First-principles data

(101)-oriented α-cristobalite SiO2 with a single-silanol surface concentration of 4.9 × 10¹⁴ cm⁻², C atom (in a molecule with no bond to the surface; bonded to 3 H and C; one of 4 alike) of intact adsorbed SiH3(NiPr2), coverage 0.61 per nm² | HSE06 ΔSCF on r2SCAN+rVV10 geometries (remark: not checked against measurements) | core-level C 1s binding-energy shift (relative to C bonded to 3 H and C in gaseous SiH3(NiPr2)): 0.07 eV
bare (110)-oriented molybdenum surface, C atom (in C2H6Si; bonded to 3 H and Si, and to Mo of the surface) of the adsorbed product of the step SiMe3* → SiMe2* + Me* (earlier: SiMe3(NMe2) dissociates at its bond to NMe2), coverage 0.89 per nm² | r2SCAN ΔSCF on r2SCAN+rVV10 geometries (remark: not checked against measurements; the product may have lower forms) | core-level C 1s binding-energy shift (relative to C bonded to 3 H and Si in gaseous SiMe3(NMe2), after adding the adsorbate-free surface's work function): -1.09 eV | initial-state part of the C 1s shift (relative to C bonded to 3 H and Si in gaseous SiMe3(NMe2), after adding the adsorbate-free surface's work function): 1.78 eV | final-state (screening) part of the C 1s shift (relative to C bonded to 3 H and Si in gaseous SiMe3(NMe2), after adding the adsorbate-free surface's work function): -2.87 eV
bare (0001)-oriented ruthenium surface, C atom (in C12H10Mo; bonded to H, 2 C and Mo, and to Ru of the surface) of reacted Mo(C6H6)2 (split into C12H10Mo (on Ru) and 2 × H (on Ru)), coverage 0.99 per nm² | r2SCAN ΔSCF on r2SCAN+rVV10 geometries (remark: not checked against measurements; other products may be lower) | core-level C 1s binding-energy shift (relative to C bonded to H, 2 C and Mo in gaseous Mo(C6H6)2, after adding the adsorbate-free surface's work function): -0.78 eV | initial-state part of the C 1s shift (relative to C bonded to H, 2 C and Mo in gaseous Mo(C6H6)2, after adding the adsorbate-free surface's work function): 1.78 eV | final-state (screening) part of the C 1s shift (relative to C bonded to H, 2 C and Mo in gaseous Mo(C6H6)2, after adding the adsorbate-free surface's work function): -2.56 eV
amorphous HfO2 with 6.7 OH per nm², C atom (bonded to 2 H and 2 C; one of 2 alike) of intact adsorbed trimethyl(pyrrolidino)silane, coverage 0.84 per nm² | PBEsol ΔSCF on r2SCAN+rVV10 geometries (remark: not checked against measurements; one small patch, and a learned potential made the glass) | core-level C 1s binding-energy shift (relative to C bonded to 2 H and 2 C in gaseous SiMe3(NC4H8)): -0.96 eV
Al2O3(0001) (α phase, clean surface), C atom (in C2H6FSi; bonded to 3 H and Si; one of 2 alike) of reacted SiMe3F (split into C2H6FSi (on Al and O) and CH3 (on Al)), coverage 0.73 per nm² | r2SCAN ΔSCF on r2SCAN+rVV10 geometries (remark: not checked against measurements; other products may be lower) | core-level C 1s binding-energy shift (relative to C bonded to 3 H and Si in gaseous SiMe3F): -0.60 eV | initial-state part of the C 1s shift (relative to C bonded to 3 H and Si in gaseous SiMe3F): 0.38 eV | final-state (screening) part of the C 1s shift (relative to C bonded to 3 H and Si in gaseous SiMe3F): -0.98 eV
bare Si(100), with buckled dimers (p(2×2)), C atom (in CH3; bonded to 3 H, and to Si of the surface) of reacted AlHMe2 (split into CH4Al (on Si) and CH3 (on Si)), coverage 0.85 per nm² | PBEsol ΔSCF on r2SCAN+rVV10 geometries (remark: not checked against measurements; other products may be lower) | core-level C 1s binding-energy shift (relative to C bonded to 3 H and Al in gaseous AlHMe2): -0.89 eV
Si0.5Ge0.5(100)-(2×1):H with one H per dimer atom, C atom (in C4F6; bonded to 2 F and C, and to Si of the surface) of reacted hexafluorobutadiene (inserted into a surface Ge-Si bond), coverage 0.82 per nm² | r2SCAN ΔSCF on r2SCAN+rVV10 geometries (remark: not checked against measurements; one random arrangement of the alloy; other products may be lower) | core-level C 1s binding-energy shift (relative to C bonded to 2 F and C in gaseous C4F6): -2.46 eV | initial-state part of the C 1s shift (relative to C bonded to 2 F and C in gaseous C4F6): -0.64 eV | final-state (screening) part of the C 1s shift (relative to C bonded to 2 F and C in gaseous C4F6): -1.82 eV
clean (100) surface of MgO, C atom (bonded to 3 H and N; one of 6 alike) of intact adsorbed ZrCp(NMe2)3, coverage 0.71 per nm² | r2SCAN ΔSCF on r2SCAN+rVV10 geometries (remark: not checked against measurements; a bond of the surface opens) | core-level C 1s binding-energy shift (relative to C bonded to 3 H and N in gaseous ZrCp(NMe2)3): -0.65 eV | initial-state part of the C 1s shift (relative to C bonded to 3 H and N in gaseous ZrCp(NMe2)3): 0.41 eV | final-state (screening) part of the C 1s shift (relative to C bonded to 3 H and N in gaseous ZrCp(NMe2)3): -1.06 eV
pristine (0001) facet of β-phase Si3N4, C atom (bonded to H, N and C, and to N of the surface; one of 2 alike) of intact adsorbed pyridine, coverage 0.67 per nm² | r2SCAN ΔSCF on r2SCAN+rVV10 geometries (remark: not checked against measurements; the surface is metastable, as it has a lower form) | core-level C 1s binding-energy shift (relative to C bonded to H, N and C in gaseous pyridine): 0.37 eV | initial-state part of the C 1s shift (relative to C bonded to H, N and C in gaseous pyridine): 1.80 eV | final-state (screening) part of the C 1s shift (relative to C bonded to H, N and C in gaseous pyridine): -1.43 eV
bare, unpassivated amorphous InGaZnO4, C atom (in CH3; bonded to 3 H, and to Ga of the surface) of the adsorbed product of the step AlMe2* → AlMe* + Me* (earlier: AlMe3 monomer dissociates at its bond to Me), coverage 0.86 per nm² | PBEsol ΔSCF on r2SCAN+rVV10 geometries (remark: not checked against measurements; one small patch, and a learned potential made the glass; the product may have lower forms) | core-level C 1s binding-energy shift (relative to C bonded to 3 H and Al in gaseous AlMe3): 0.15 eV
bare W(110), C atom (in C5MoO5; bonded to O and Mo; one of 3 alike) of reacted Mo(CO)6 (split into C5MoO5 (on W) and CO (on W)), coverage 0.88 per nm² | RPBE ΔSCF on r2SCAN+rVV10 geometries (remark: not checked against measurements; other products may be lower) | core-level C 1s binding-energy shift (relative to C bonded to O and Mo in gaseous hexacarbonylmolybdenum, after adding the adsorbate-free surface's work function): -2.66 eV
Si-terminated bare CoSi2(111) surface (outermost trilayer Si-Co-Si), C atom (in C8H24N4Ta; bonded to 3 H and N; one of 8 alike) of reacted Ta(NMe2)5 (split into C8H24N4Ta (on Co and Si) and C2H6N (on Si)), coverage 0.91 per nm² | PBEsol ΔSCF on r2SCAN+rVV10 geometries (remark: not checked against measurements; other products may be lower) | core-level C 1s binding-energy shift (relative to C bonded to 3 H and N in gaseous Ta(NMe2)5, after adding the adsorbate-free surface's work function): -0.35 eV
bare (111)-oriented iridium surface, C atom (bonded to O and Co, and to Ir of the surface) of intact adsorbed CoCp(CO)2, coverage 0.98 per nm² | PBEsol ΔSCF on r2SCAN+rVV10 geometries (remark: not checked against measurements; partly dissociated, with a bond stretched by over 18%; at best metastable, as a reacted form is lower) | core-level C 1s binding-energy shift (relative to C bonded to O and Co in gaseous CoCp(CO)2, after adding the adsorbate-free surface's work function): -1.30 eV
hydroxylated monoclinic ZrO2(-111), with 4.5 bridging OH per nm², C atom (in C4H9S; bonded to 3 H and C) of reacted BuSH (split into C4H9S (on Zr) and H (on O)), coverage 0.75 per nm² | PBEsol ΔSCF on r2SCAN+rVV10 geometries (remark: not checked against measurements; other products may be lower) | core-level C 1s binding-energy shift (relative to C bonded to 3 H and C in gaseous BuSH): -1.52 eV